First-principles data

OFR2 gives a neutral In interstitial in Ca5In [P4/mmm] (24-atom cell, Ca-rich) (remark: doubtful: it includes the strain energy of another functional's geometry) an energy of formation of 0.95 eV.
DFT-HSE06 gives a (110)-oriented AuSnBi surface [F-43m, cubic] (slab thickness = 9.7 Å) (remark: doubtful) a mean density of states in a window of roughly ±0.2 eV centred on E$_F$ of 0.374 states/eV per atom.
revTPSS gives a neutral Pt-site vacancy (next to 2 Ag and 10 Pt) in Pt$_7$Ag [Fm-3m, cubic] (32-atom supercell, Ag-rich conditions) (remark: doubtful: it includes the strain energy of another functional's geometry) an energy of formation of 1.83 eV.
SOGGA gives Y$_2$SnC [R-3m, rhombohedral] a mean density of states in a window of roughly ±0.2 eV centred on E$_F$ of 0.344 states/eV per atom and a mean Fermi velocity ⟨v$_F$⟩ of 5.614 10⁵ m/s.
SOGGA predicts that Lu on the Ca site in CaAuBi [F-43m, cubic] (substituted fraction x = 1/8) has a mean density of states in a window of roughly ±0.4 eV centred on E$_F$ of 0.237 states/eV per atom.
DFT-HSE06 predicts that Zr$_3$Zn$_3$N [Fd-3m, cubic] has a mean density of states in a window of roughly ±0.4 eV centred on E$_F$ of 0.535 states/eV per atom.
DFT-PBEsol predicts that a neutral Ge-on-Sn antisite (site 1 of 2) in Ge$_2$Si$_5$C$_5$Sn$_2$ [R3m, rhombohedral] (42-atom supercell) has a mean density of states in a window of roughly ±0.4 eV centred on E$_F$ of 0.146 states/eV per atom.
DFT-PBEsol gives Pd on the Zr site in rock-salt zirconium mononitride [Fm-3m, cubic] (substituted fraction x = 1/16) a mean density of states in a window of roughly ±0.4 eV centred on E$_F$ of 0.319 states/eV per atom.